Computed values

| Formula | System | Theory | Remark | Result |
|---|---|---|---|---|
| oxygen vacancy (V_O) close to the interface between amorphous SiO2 and amorphous InGaZnO4 | layer: amorphous InGaZnO4, distance from interface 2: 0.7 Å, bonded atoms: 1 In + 1 Si + 1 Zn | DFT-HSE06 | one site in one model; one charge is only metastable; the glass itself may hold the carrier; this method missed its lab check | ε(+1/0) − E_VBM, a-InGaZnO4 2.96 eV; E_CBM(a-InGaZnO4) − ε(+1/0) -0.34 eV; ε(+1/0) − E_VBM, a-SiO2 4.12 eV; E_CBM(a-SiO2) − ε(+1/0) 3.35 eV |
| near-interfacial H_i defect in an a-Al2O3/a-InGaZnO4 stack | 1.7 Å from interface 2 in a-InGaZnO4, bonded to 1 O for q = +1 and to 1 In for q = -1 | DFT-HSE06 | one site in one model; one charge is only metastable; the glass itself may hold the carrier; this method missed its lab check | ε(+1/-1) − E_VBM, a-InGaZnO4 3.34 eV; E_CBM(a-InGaZnO4) − ε(+1/-1) -0.71 eV; ε(+1/-1) − E_VBM, a-Al2O3 3.22 eV; E_CBM(a-Al2O3) − ε(+1/-1) 2.21 eV |